Formula  Space group  Theory  Remark  Enthalpy of mixing ΔH_mix from the Pnma end members Ba₂SiO₄ and Ba₂GeO₄ [meV atom⁻¹]
Ba₈Si₃GeO₁₆  Pm  LDA  doubtful: it includes the strain energy of another functional's geometry  2.651